{"compound": "monoclinic tantalum oxynitride (111)/rhombohedral NaHoS2(10-14) junction", "method": "r2SCAN+rVV10 with HSE06 band edges", "remark": "4f levels left out", "valence-band edge of TaON above that of NaHoS2 [eV]": -1.20, "conduction-band edge of TaON above that of NaHoS2 [eV]": -1.23}
{"compound": "Fdd2 Sr3P4(110) on Pnma SrSnO3(010)", "method": "r2SCAN+rVV10 with HSE06 band edges", "valence-band edge of Sr3P4 above that of SrSnO3 [eV]": 2.71, "conduction-band edge of Sr3P4 above that of SrSnO3 [eV]": 0.636}
{"compound": "monoclinic lanthanum disilicate (001)/tetragonal germanium dioxide (101) junction", "method": "r2SCAN+rVV10 with HSE06 band edges", "valence-band edge of La2Si2O7 above that of GeO2 [eV]": -0.513, "conduction-band edge of La2Si2O7 above that of GeO2 [eV]": 2.69}
{"compound": "rhombohedral barium titanate (11-20)/trigonal BaMg2As2(0001) junction", "method": "r2SCAN+rVV10 with HSE06 band edges", "valence-band edge of BaTiO3 above that of BaMg2As2 [eV]": -3.38, "conduction-band edge of BaTiO3 above that of BaMg2As2 [eV]": -1.29}
{"compound": "cubic rubidium chloride (100)/monoclinic zirconia(11-1) junction", "method": "r2SCAN+rVV10 with HSE06 band edges", "valence-band edge of RbCl above that of ZrO2 [eV]": -0.207, "conduction-band edge of RbCl above that of ZrO2 [eV]": 0.884}
{"compound": "R-3m KBiS2(10-11) on P-3m1 BaMg2P2(0001), fit 2", "method": "r2SCAN+rVV10 with HSE06 band edges", "valence-band edge of KBiS2 above that of BaMg2P2 [eV]": -0.610, "conduction-band edge of KBiS2 above that of BaMg2P2 [eV]": -0.674}
{"compound": "P21 HfZrO4(001) [ferroelectric hafnia (100)] on P21/m HfSe3(001)", "method": "r2SCAN+rVV10 with HSE06 band edges", "valence-band edge of HfZrO4 above that of HfSe3 [eV]": -2.70, "conduction-band edge of HfZrO4 above that of HfSe3 [eV]": 2.20}
{"compound": "P42/nmc ZrO2(101) on P63mc GaN(10-10), fit 2", "experiment": "the interface of GaN with ZrO2: valence band offset 1 eV (GaN's edge is the higher, film, ZrO2 by atomic layer deposition, XPS), conduction band offset 1.2 eV (ZrO2's edge is the higher, film, ZrO2 by atomic layer deposition, XPS)", "method": "r2SCAN+rVV10 with HSE06 band edges", "valence-band edge of ZrO2 above that of GaN [eV]": -2.29, "conduction-band edge of ZrO2 above that of GaN [eV]": 0.206}
{"compound": "Cm ScAl3N4(010) [wurtzite (11-20)] on R-3m Bi2Te3(0001)", "method": "r2SCAN+rVV10 with HSE06 band edges", "valence-band edge of ScAl3N4 above that of Bi2Te3 [eV]": -0.744, "conduction-band edge of ScAl3N4 above that of Bi2Te3 [eV]": 4.03}
{"compound": "rhombohedral copper aluminum oxide (11-20)/titanium dioxide (100) (P42/mnm) junction", "method": "r2SCAN+rVV10 with HSE06 band edges", "valence-band edge of CuAlO2 above that of TiO2 [eV]": 1.56, "conduction-band edge of CuAlO2 above that of TiO2 [eV]": 1.68}
{"compound": "tetragonal barium triselenide (001)/cubic strontium oxide (100) junction", "method": "r2SCAN+rVV10 with HSE06 band edges", "valence-band edge of BaSe3 above that of SrO [eV]": -0.201, "conduction-band edge of BaSe3 above that of SrO [eV]": -3.12}
{"compound": "cubic xenon(111)/trigonal CaMg2As2(0001) junction", "method": "r2SCAN+rVV10 with HSE06 band edges", "valence-band edge of Xe above that of CaMg2As2 [eV]": -4.88, "conduction-band edge of Xe above that of CaMg2As2 [eV]": 0.251}
{"compound": "trigonal aluminum arsenate (01-12)/trigonal silica(01-11) junction", "method": "r2SCAN+rVV10 with HSE06 band edges", "valence-band edge of AlAsO4 above that of SiO2 [eV]": -0.274, "conduction-band edge of AlAsO4 above that of SiO2 [eV]": -1.91}
{"compound": "R-3m TlBiTe2(0001) on P63/mmc WSe2(0001)", "method": "r2SCAN+rVV10 with HSE06 band edges", "valence-band edge of TlBiTe2 above that of WSe2 [eV]": 0.862, "conduction-band edge of TlBiTe2 above that of WSe2 [eV]": -0.358}
{"compound": "orthorhombic Bi2TeO6(010)/cubic calcium pyrotantalate (100) junction", "method": "r2SCAN+rVV10 with HSE06 band edges", "valence-band edge of Bi2TeO6 above that of Ca2Ta2O7 [eV]": -0.683, "conduction-band edge of Bi2TeO6 above that of Ca2Ta2O7 [eV]": -1.43}
{"compound": "I4mm BaSrTi2O6(110) [perovskite (100)] on P42/nmc ZrO2(001)", "method": "r2SCAN+rVV10 with HSE06 band edges", "valence-band edge of BaSrTi2O6 above that of ZrO2 [eV]": 0.987, "conduction-band edge of BaSrTi2O6 above that of ZrO2 [eV]": -1.40}